HSE06 on r2SCAN geometries gives an added Ir atom in a-Nb2O5 (in charge state -1, E_F = (E_VBM + E_CBM)/2, averaged over the most favourable site per cell) (remark: not checked against measurements; a learned potential made the glass; the glass settled further in some cells) an E_sol (ref. free Ir atom) of -2.27 eV. RPBE on rescaled r2SCAN geometries gives P trapped at a vacancy of Al in Mo3Al [Pm-3n] (P next to 12 Mo, including the vacancy's formation, P taken from P2 gas, removed Al referred to the pure element) (remark: not checked against measurements) an energy of solution ΔE_sol (ZPE not included) of -0.45 eV and a heat of solution with the ZPE correction calculated in r2SCAN of -0.43 eV. RPBE on r2SCAN geometries gives substitutional Ti on the Al site in PtAl2 intermetallic [#225] (chemical potentials bounded by the elemental phases or spontaneous vacancy formation, competing compounds not considered) (remark: not checked against measurements) a heat of solution of bulk titanium at the Pt-rich limit of -0.86 eV and a heat of solution of bulk titanium at the Al-rich limit of 0.46 eV. optB86b-vdW on r2SCAN geometries predicts that Rh on C's site in MoC [P-6m2] (rich limits set by the pure elements or spontaneous vacancies, ignoring other compounds) (remark: not checked against measurements) has a heat of solution of bulk rhodium at the Mo-rich limit of 5.93 eV and a heat of solution of bulk rhodium at the C-rich limit of 6.38 eV.